{"formula": "Ir5Ni4", "sg": "I4/mmm", "xc": "r²SCAN", "cell volume per atom [Å³/atom]": 13}
{"formula": "Tl3SeO4F", "sg": "I4/mcm", "xc": "GGA-PBEsol", "cell volume per atom [Å³/atom]": 18}